Computed values

Formula; Space group; Case; Method; Density of states within about 0.4 eV of the Fermi energy [states/eV per atom]
Pd5Ag4Zn; P4/mmm, #123; neutral Pd vacancy (site 3 of 3), 40-atom cell; DFT-r2SCAN; 0.398